Simulation summary

Calculations on a (10-10)-oriented surface of ZnSnF6 (zinc hexafluorostannate) (R-3) (6.0 Å thin film) with PBEsol yield an ionization potential of 8.65 eV.
Calculations on a (110)-oriented surface of cubic CaAuBi (4.8 Å thin film) with r2SCAN yield an ionization potential of 3.23 eV.